First-principles data

Within r²SCAN+rVV10, a TiN (001)/BaF2 (111) (fluorite type) stack (remark: this method failed a lab check: a work of adhesion's change between two substrates) is found to have a work of separation of 0.55 J m⁻², a min(W_sep, 2γ_metal) of 0.55 J m⁻² and a contact angle θ of 134 °.
the a-Nb2O5–MoS2 monolayer interface was studied in r²SCAN with hybrid band edges (remark: a learned potential made the glass; this method failed its lab check), where its ΔEc (Nb2O5 relative to MoS2) equals 0.379 eV and its ΔEv (hole barrier) equals 2.801 eV.
Within r²SCAN+rVV10, the orthorhombic Zr3AlN (001)/zinc-blende AlSb (110) interface (remark: this method failed a lab check: work of separation) is found to have a work of separation of 1.74 J m⁻².
the a-Sc0.8Ba0.2O1.4–4H-SiC interface was studied in r²SCAN with hybrid band edges (remark: a learned potential made the glass; this method failed a lab check: barrier for electrons), where its ΔEc (Sc0.8Ba0.2O1.4 relative to 4H-SiC) equals 0.552 eV.
Within HSE06 + spin-orbit coupling, the AlP1−xSbx (x = 0.3125)/Ge interface on a (110) GaAs substrate (remark: this method failed a lab check: barrier for electrons) is found to have a conduction-band offset (Ge minus AlP0.6875Sb0.3125) of 0.175 eV.
Within r²SCAN, the BAs (001)–HfW2 interface is found to have an interfacial energy σ of 0.97 J m⁻².
the crystalline V3AlN4–a-ZrO2 interface, with 4.5 interfacial O atoms per nm² was studied in r²SCAN (remark: a learned potential made the glass), where its vacuum WF of the gate electrode with the dielectric removed equals 6.125 eV.
Im-3m Nb(110) on P63/mmc WS2(0001) was studied in r²SCAN+rVV10, where its shortest nearest-neighbor distance across the interface equals 2.49 angstrom and its interfacial dipole energy equals 0.18 eV.
the Ca0.5Pb0.5Zr0.5Sn0.5O3/SrZrxHf1−xO3 (x = 0.75) interface on a (001) Ca0.5Pb0.5Zr0.5Sn0.5O3 substrate was studied in a dielectric-dependent hybrid + spin-orbit coupling, where its valence-band offset (Ca0.5Pb0.5Zr0.5Sn0.5O3 minus SrZr0.75Hf0.25O3) equals 1.333 eV, its calculated band gap Eg of Ca0.5Pb0.5Zr0.5Sn0.5O3 equals 4.423 eV and its calculated band gap Eg of SrZr0.75Hf0.25O3 equals 6.002 eV.
I-42d AgAlSe2(103) on I-42d AgGaS2(103), fit 2 was studied in r²SCAN+rVV10 with HSE06 band edges (remark: not checked against measurements), where its valence-band offset (AgAlSe2 minus AgGaS2) equals 0.20 eV and its conduction-band offset (AgAlSe2 minus AgGaS2) equals 0.24 eV.
Si(111)/ZrSi(001) heterointerface with Ga atoms occupying Si sites (1.95×10¹⁴ atoms/cm²) was studied in r²SCAN (remark: an idealized interface; this method failed its lab check), where its ΔΦBn (doped − undoped) equals 0.41 eV.
the tetragonal CuAlS2 (101)/cubic AlP (110) interface was studied in r²SCAN+rVV10, where its work of separation equals 0.71 J m⁻², its shortest nearest-neighbor distance across the interface equals 2.16 angstrom and its interfacial dipole energy equals 0.27 eV.
Within r²SCAN, Sb in place of Si at the interface of PtSi(110) on Si(111) (1.3×10¹⁴ per cm²) (remark: an idealized interface; this method failed its lab check) is found to have a dopant segregation energy (interface minus Si bulk) of -1.10 eV, a segregation energy E_seg from the PtSi interior of -1.55 eV, an E(impurity in PtSi) − E(impurity in Si) of 0.44 eV and a ΔΦBn (doped − undoped) of -0.08 eV.
Within dielectric-dependent PBE0, the a-AlO0.6N0.6–GaAs interface (remark: a learned potential made the glass; this method failed its lab check) is found to have a calculated energy gap of the insulator of 4.698 eV.
Within a dielectric-dependent hybrid + spin-orbit coupling, the BaTiO3/Ca0.5Pb0.5Hf0.5Ti0.5O3 interface on a (001) GdScO3 substrate is found to have a valence-band offset (BaTiO3 minus Ca0.5Pb0.5Hf0.5Ti0.5O3) of -0.979 eV, a calculated band gap Eg of BaTiO3 of 3.199 eV and a calculated band gap Eg of Ca0.5Pb0.5Hf0.5Ti0.5O3 of 3.174 eV.
Within r²SCAN+rVV10, a RuAl (110)/S-ended Ti2SC (0001) (211 MAX type) stack is found to have a work of separation of 2.22 J m⁻², a min(W_sep, 2γ_metal) of 2.22 J m⁻², a contact angle θ of 100 ° and an interlayer distance at the interface of 2.01 angstrom.
Within r²SCAN+rVV10 with HSE06 band edges, the anti-PbCl2-type Cs2S (001)/tetragonal BaSrTi2O6 (110) [perovskite (100)] heterointerface is found to have a valence-band offset (Cs2S minus BaSrTi2O6) of 2.20 eV and a conduction-band offset (Cs2S minus BaSrTi2O6) of 2.11 eV.
the α-MoGe2 (001)/tetragonal AlInP2 (100) [zincblende (110)] interface was studied in r²SCAN+rVV10, where its shortest nearest-neighbor distance across the interface equals 2.29 angstrom and its interfacial dipole energy equals -0.61 eV.
F-43m AlAs(110) on P-4m2 AlInP2(112) [zincblende (110)] was studied in r²SCAN+rVV10 (remark: not checked against measurements), where its valence-band offset (AlAs minus AlInP2) equals 0.11 eV and its conduction-band offset (AlAs minus AlInP2) equals -0.02 eV.
Within r²SCAN+rVV10, Cmcm ScGe2(010) on P-6m2 WC(10-10) is found to have a work of separation of 3.21 J m⁻², a shortest nearest-neighbor distance across the interface of 1.97 angstrom and a ΔΦ (ScGe2 relative to WC) of -0.42 eV.
Within r²SCAN with HSE06 band edges, Zr3Ir on InGaP2(110) (remark: this method failed its lab check) is found to have a Schottky barrier to the conduction band of 0.78 eV and a Schottky barrier to the valence band of 0.95 eV.
I4/mmm Y2BiO2(101) on Ia-3 Y2O3(110) was studied in r²SCAN+rVV10 with HSE06 band edges (remark: this method failed a lab check: a barrier's change between two metals on one substrate), where its Schottky barrier to the conduction band equals 1.94 eV and its Schottky barrier to the valence band equals 3.73 eV.
the orthorhombic Cu2GeTe3 (010)/D0a TaNi3 (010) interface was studied in r²SCAN+rVV10, where its work of separation equals 2.56 J m⁻², its shortest nearest-neighbor distance across the interface equals 2.43 angstrom and its ΔΦ (Cu2GeTe3 relative to TaNi3) equals -0.21 eV.
the tetragonal SrO2 (001)/cubic Si (100) interface was studied in r²SCAN+rVV10, where its work of separation equals 3.76 J m⁻², its shortest nearest-neighbor distance across the interface equals 1.58 angstrom and its interfacial dipole energy equals -1.02 eV.